First-principles data

bilayer of H-MoSeTe (Te-Mo-Se from the bottom) on H-MoSeTe (Se-Mo-Te from the bottom) in AbA BaB stacking, sites lettered from the bottom, anions in capitals | HSE06 on r2SCAN+rVV10 geometries (remark: not checked against measurements) | E_VBM(K) − E_vac (top side): -5.853 eV | wavefunction weight on layer 1 from the bottom at the valence band edge E_v: 50 % | wavefunction weight on layer 2 from the bottom at the valence band edge E_v: 50 % | E_CBM at wave vector 0.58 × ΓK w.r.t. the vacuum above the top surface: -4.296 eV | layer 1 character of the conduction-band minimum (bottom layer = 1): 50 % | layer 2 character of the conduction-band minimum (bottom layer = 1): 50 %
bilayer of GaSe-type Ga2SSe (S-Ga-Ga-Se from the bottom) on GaSe in AbbA BaaB stacking, sites lettered from the bottom, anions in capitals, strained to a common lattice | DFT-LDA (remark: not checked against measurements) | VB edge position relative to E_vac on the upper side: -5.590 eV | energy of the conduction band bottom with the top-side vacuum level set to zero: -3.974 eV
van der Waals heterostructure of monolayer PtSe2 on polar monolayer In2Te3 (α-In2Se3 structure), 2×2 on √3×√3 cells, rotated by 30°, the polar layer strained to fit, the polar layer's dipole towards PtSe2, which lies on its fourfold side | rev-vdW-DF2 with spin-orbit coupling (remark: not checked against measurements) | valence band maximum relative to the vacuum above, at Γ in the supercell's folded zone: -4.752 eV | wavefunction weight on layer 1 from the bottom at the valence band edge E_v: 100 % | wavefunction weight on layer 2 from the bottom at the valence band edge E_v: 0.00 % | conduction band minimum relative to the vacuum above, at M in the supercell's folded zone: -4.570 eV | layer 1 character of the conduction-band minimum (bottom layer = 1): 25 % | layer 2 character of the conduction-band minimum (bottom layer = 1): 75 %
parallel-aligned van der Waals bilayer of WSi2N4 with an AbBcBbA bottom layer and a BcCaCcB top layer, at +4% biaxial strain, sites lettered from the bottom, anions in capitals | DFT-LDA (remark: not checked against measurements) | VB edge position relative to E_vac on the upper side: -4.788 eV | energy of the conduction band bottom with the top-side vacuum level set to zero: -3.892 eV
bilayer of PtSSe (Se-Pt-S from the bottom) on H-MoTe2 in AbA CbA stacking, sites lettered from the bottom, anions in capitals, strained to a common lattice | r2SCAN+rVV10 (remark: not checked against measurements) | E_VBM(K) − E_vac (top side): -5.979 eV | wavefunction weight on layer 1 from the bottom at the valence band edge E_v: 99 % | wavefunction weight on layer 2 from the bottom at the valence band edge E_v: 1 % | E_CBM at wave vector 0.73 × ΓK w.r.t. the vacuum above the top surface: -4.913 eV | layer 1 character of the conduction-band minimum (bottom layer = 1): 13 % | layer 2 character of the conduction-band minimum (bottom layer = 1): 87 %
6-layer stack of BN in Ab Bc Ca Bc Ab Bc stacking, sites lettered from the bottom, anions in capitals | HSE06 on r2SCAN+rVV10 geometries (remark: not checked against measurements) | E_VBM(K) − E_vac (top side): -6.516 eV | wavefunction weight on layer 1 from the bottom at the valence band edge E_v: 100 % | wavefunction weight on layer 2 from the bottom at the valence band edge E_v: 0.00 % | wavefunction weight on layer 3 from the bottom at the valence band edge E_v: 0.00 % | wavefunction weight on layer 4 from the bottom at the valence band edge E_v: 0.00 % | wavefunction weight on layer 5 from the bottom at the valence band edge E_v: 0.00 %
2L MoSSe (SMoSe–SeMoS, AbA BcB stacking), at -2% biaxial strain, sites lettered from the bottom, anions in capitals | HSE06 on r2SCAN+rVV10 geometries (remark: not checked against measurements) | E_VBM(K) − E_vac (top side): -6.385 eV | wavefunction weight on layer 1 from the bottom at the valence band edge E_v: 1 % | wavefunction weight on layer 2 from the bottom at the valence band edge E_v: 99 % | E_CBM at wave vector 0.56 × ΓK w.r.t. the vacuum above the top surface: -4.425 eV | layer 1 character of the conduction-band minimum (bottom layer = 1): 55 % | layer 2 character of the conduction-band minimum (bottom layer = 1): 46 %
SnS-type PbSnSSe monolayer with an upper Sn–Se sublayer and a lower Pb–S sublayer, relaxed from a polar start | HSE06 on r2SCAN+rVV10 geometries (remark: not checked against measurements) | valence band maximum relative to the vacuum above, at 0.84 of the way from Γ to X: -4.769 eV | E_CBM at wave vector 0.84 × ΓY w.r.t. the vacuum above the top surface: -3.185 eV